DFT results

Formula  Space group  System  Method  Remark  Result
BP  F-43m  P_B at the B core of the 30° Shockley partial dislocation, Burgers vector 1/6⟨112⟩, line along ⟨110⟩, glide plane (111), core structure: glide set, with its core atoms paired along the line, one defect per 12.8 Å of line  r2SCAN meta-GGA  this method missed its lab check in Si; includes the potential of a charged line, which depends on the cell  segregation energy to the dislocation with EF at VBM + 0.15 eV, sign chosen so that positive means attraction 1.80 eV; segregation energy to the dislocation with EF at VBM + 1.15 eV, sign chosen so that positive means attraction 1.74 eV
Si2Zr  Cmcm  V_Si–S complex, minimum-energy V_Si site, local environment of S: 8 Si, 4 Zr  r2SCAN meta-GGA  -  ħω_min of the three S normal modes (frozen host) 23 meV; energy quantum of the second-highest of the three localised sulfur vibrations with the host held fixed 24 meV; energy of the highest of the three local vibrational modes of S in a frozen host lattice 29 meV
wurtzite AlN  P63mc  Mg on Al's site next to Sc on Al's site, charge 0, spin 1/2, about Cs symmetry, nucleus: N with 3 Al at 1.90 to 1.91 Å and 1 Mg at 2.21 Å, with the most spin  PBEsol on HSE06 geometries  -  a_iso(¹⁴N) 8.81 MHz; dipolar hyperfine coupling T of ¹⁴N (A∥ = A_iso + 2T) 19.0 MHz; ¹⁴N nuclear quadrupole coupling constant 2.91 MHz; local spin population from Voronoi analysis 0.404 electrons
short-circuited NiAl(110)/wurtzite ZnO(0001)/NiAl(110) capacitor  -  8 cation planes thick, CsCl-type NiAl strained to fit the film, abrupt single-domain model, at the interface that the polarization points away from  r²SCAN+rVV10  not checked against measurements  Zn(film)–Al(electrode) contacts per unit interface area 2.2 per nm²; minimum distance between Zn in the film and Al in the electrode 2.79 Å; mean separation of film Zn and electrode Al atoms in contact across the interface 2.79 Å